Computed values

CaCdTl<sub>4</sub> (Cmmm)
functional: PBEsol
energy of formation: -0.16 eV/atom

RuGaAl (P4/mmm)
functional: r2SCAN+rVV10
energy of formation: -0.56 eV/atom

Pb<sub>2</sub>SnF<sub>6</sub> (Pnma)
functional: r2SCAN+rVV10
energy of formation: -2.52 eV/atom

PdSeO<sub>3</sub> (P2<sub>1</sub>/m)
functional: HSE06+D3
energy of formation: -0.61 eV/atom

TaNbO<sub>4</sub>Cl<sub>2</sub> (Pm)
functional: HSE06+D3
energy of formation: -2.39 eV/atom

K<sub>2</sub>AgAsCl<sub>6</sub> (Fm-3m)
functional: r2SCAN+rVV10
energy of formation: -1.40 eV/atom

Mg2CoMo2O5 (C2/m)
functional: r2SCAN+U
energy of formation: -1.75 eV/atom

DyCrB<sub>4</sub> (Pbam)
functional: r2SCAN
energy of formation: -0.72 eV/atom

ZrTiSe<sub>4</sub> (P2/m)
functional: r2SCAN+rVV10
energy of formation: -1.42 eV/atom

Li<sub>3</sub>SrGeN<sub>2</sub> (P2<sub>1</sub>/m)
functional: r2SCAN+rVV10
energy of formation: -0.62 eV/atom

BaIrGaGe2 (Imm2)
functional: r2SCAN
energy of formation: -0.55 eV/atom

NaO<sub>2</sub>H (Cm)
functional: HSE06
energy of formation: -0.84 eV/atom

ClO2 (P-1)
functional: r2SCAN+rVV10
energy of formation: 0.08 eV/atom

Er<sub>3</sub>CuSiS<sub>7</sub> (P6<sub>3</sub>)
functional: r2SCAN+rVV10
energy of formation: -1.78 eV/atom

MgAl<sub>2</sub>S<sub>4</sub> (R-3m)
functional: r2SCAN
energy of formation: -1.37 eV/atom

ScNi<sub>4</sub>As<sub>2</sub> (P4<sub>2</sub>/mnm)
functional: PBE
energy of formation: -0.58 eV/atom

Zr11TiO24 (P1)
functional: r2SCAN
energy of formation: -3.68 eV/atom

NiCoF4 (Cmmm)
functional: r2SCAN+U
energy of formation: -2.33 eV/atom

PdPtGe<sub>2</sub>Se<sub>2</sub> (P2<sub>1</sub>)
functional: r2SCAN+rVV10
energy of formation: -0.54 eV/atom

HgAs2O6 (P-31m)
functional: r2SCAN
energy of formation: -1.14 eV/atom

NaSrAs (Pnma)
functional: HSE06+D3
energy of formation: -1.07 eV/atom

NdPt4B (P6/mmm)
functional: r2SCAN+rVV10
energy of formation: -0.84 eV/atom

CsIn<sub>4</sub>As<sub>2</sub> (I4/mmm)
functional: r2SCAN
energy of formation: -0.31 eV/atom

YB<sub>3</sub>O<sub>6</sub> (C2)
functional: PBEsol
energy of formation: -2.79 eV/atom